We ran r2SCAN on Ni2Pd6Au (space group C2/m) and found that its density is 12.2 g/cm³.

We ran r2SCAN on InSn2 (space group C2/m) and found that its density is 7.24 g/cm³.

When YAg3F6 (space group R-3c) is calculated with r2SCAN, the density is 5.43 g/cm³.

When NpCl2F5 (space group P-1) is calculated with r2SCAN+rVV10, the density is 4.44 g/cm³.

We ran r2SCAN on BaPt2Sb2 (space group C2/m) and found that its density is 10.5 g/cm³.

When Sc2Rh4GaGe (space group P4/mmm) is calculated with r2SCAN (remark: elastically unstable), the density is 9.02 g/cm³.

When Hf3NbV8 (space group R3m) is calculated with r2SCAN, the density is 8.85 g/cm³.

When Sb2OF8 (space group C2/m) is calculated with r2SCAN+rVV10 (remark: elastically unstable), the density is 3.94 g/cm³.

We ran r2SCAN on Ti4Ni3Rh (space group R-3m) (remark: elastically unstable) and found that its density is 7.11 g/cm³.

We ran r2SCAN+U on Sr7CaMnTi7O24 (space group R3m) and found that its density is 5.03 g/cm³.

We ran r2SCAN on Ba5Ga6O14 (space group Cmc21) and found that its density is 5.45 g/cm³.

When MgCo4B4 (space group P42/nmc) is calculated with r2SCAN, the density is 6.23 g/cm³.

When C16H12O5Zn (space group P2/c) is calculated with r2SCAN+rVV10, the density is 1.78 g/cm³.

We ran r2SCAN on D019 cerium trialuminide and found that its density is 4.33 g/cm³. In the lab, it shows a density of 4.297 g/cm³ (X-ray density).

When Mg2AgN (space group Cmcm) is calculated with r2SCAN, the density is 4.76 g/cm³.

We ran r2SCAN on Ca8MgRh2 (space group C2/m) (remark: elastically unstable) and found that its density is 2.63 g/cm³.

When HgCdS2 (space group P21/m) is calculated with r2SCAN+rVV10 (remark: elastically unstable), the density is 6.46 g/cm³.

We ran r2SCAN on Li2CaTa2O7 (space group Cmcm) and found that its density is 6.37 g/cm³.

We ran r2SCAN+U on double perovskite Sr2NiReO6 and found that its density is 7.03 g/cm³.

We ran r2SCAN on BaRh4Sb2O12 (space group I4/m) (remark: elastically unstable) and found that its density is 6.78 g/cm³.

We ran r2SCAN+U on CaCrO(AsO4) (space group C2/c) (remark: elastically unstable) and found that its density is 4.31 g/cm³.

When LaMn4O(BO3)3 (space group Cm) is calculated with r2SCAN+U, the density is 4.45 g/cm³.

We ran r2SCAN on V8Ir (space group I4/mmm) and found that its density is 8.36 g/cm³.

We ran r2SCAN on SrAuZnGe2 (space group I-4m2) and found that its density is 7.94 g/cm³.

When CeCrOS2 (space group C2/m) is calculated with r2SCAN, the density is 5.32 g/cm³.

When K2Na4Fe2O5 (space group P42/mnm) is calculated with r2SCAN+U, the density is 2.86 g/cm³.

We ran r2SCAN+rVV10 on KMo3S3 (space group P63/m) and found that its density is 4.85 g/cm³.

When CaC2 (calcium acetylide) (space group I4/mmm) is calculated with r2SCAN (remark: elastically unstable), the density is 2.23 g/cm³. In the lab, it shows a density of 2.2 g/cm³ (298 K).

We ran r2SCAN on KB3H8 (potassium octahydrotriborate) (space group Cmcm) and found that its density is 1.14 g/cm³.

We ran r2SCAN on SrCu2Sn2 (space group P4/nmm) and found that its density is 6.80 g/cm³.

When La2Pt4ZnAl3 (space group P-4m2) is calculated with r2SCAN (remark: elastically unstable), the density is 10.3 g/cm³.

When Ba3Sn2O7 (space group Cmmm) is calculated with r2SCAN+rVV10, the density is 6.86 g/cm³.